At the PBE+D3(BJ) level, PbZnSiS4 (R3m) (at 3 GPa) shows a ΔV/V$_0$ of -7.727 %.